crystal  system  functional  remark  result
a-InGaO (In:Ga = 1:1)  H atom (neighbours In at 1.85 Å (which has 4 O), In at 1.94 Å (4 O); nearest O at 2.70 and 2.71 Å) at an O vacancy holding one H (charge 0; as H on metal; the missing O was bonded to 3 In; nearest metals In at 1.9 Å, In at 2.1 Å, Ga at 3.2 Å, In at 3.3 Å and In at 3.5 Å)  HSE06 on r²SCAN geometries  not checked against measurements; a learned potential made the glass; it may ionize in a larger cell; this form is never the stable one in HSE06  isotropic ¹H hyperfine coupling 5.1 MHz; principal ¹H hyperfine value (smallest in size) 4.1 MHz; principal ¹H hyperfine value (middle in size) 4.4 MHz; principal ¹H hyperfine value (largest in size) 6.8 MHz
zinc–zirconium neutral-atom pair in isolation  lowest state found, classical two-body scattering using the repulsive portion of V(R), COM collision energy  scalar-relativistic CCSD(T)  not checked against measurements; less sure, as one determinant describes the pair poorly  momentum-transfer cross section (at 100 eV) 4.10 Å²; momentum-transfer cross section (at 300 eV) 2.51 Å²; momentum-transfer cross section (at 1000 eV) 1.40 Å²; momentum-transfer cross section (at 3000 eV) 0.747 Å²
4H-SiC:Al (P63mc, [Al] = 1.0×10²¹ cm⁻³, 2.08% of C sites)  r2SCAN cell dimensions of the dopant-free crystal, periodic neutral dopants, h site 4-fold coordinated by Si, local point group 3m, spin-orbit effects excluded  LAK on r²SCAN geometries  not checked against measurements; another form is close in energy, and other methods may prefer it; the valence band edge is ill-defined  calculated mean energy of the second-lowest minority-spin impurity band in the gap (above the valence band edge) 1.33 eV; calculated bottom of the second-lowest minority-spin impurity band in the gap (above the valence band edge) 1.24 eV; calculated top of the second-lowest minority-spin impurity band in the gap (above the valence band edge) 1.40 eV; filling of the second-lowest minority-spin impurity band in the gap 50 %; share on Al of the second-lowest minority-spin impurity band in the gap 21 %; share on Al's neighbors of the second-lowest minority-spin impurity band in the gap 32 %
amorphous oxide with a metal composition of In:Ga:Zn = 3:2:1  In atom (neighbours O at 2.03, 2.11, 2.21 and 2.62 Å; nearest metal Ga at 3.37 Å; 1.85 Å from the defect) with the most spin in its sphere at an O vacancy (charge +1; the missing O was bonded to 2 In and 1 Ga; nearest metals In at 1.8 Å, In at 2.1 Å, Ga at 2.3 Å, In at 3.0 Å and Ga at 3.4 Å)  HSE06 on r²SCAN geometries  a learned potential made the glass; it may ionize in a larger cell; this form is never the stable one in HSE06  net s spin on the atom (in its PAW sphere) 0.165 electrons; net p spin on the atom (in its PAW sphere) 0.087 electrons; net d spin on the atom (in its PAW sphere) 0.003 electrons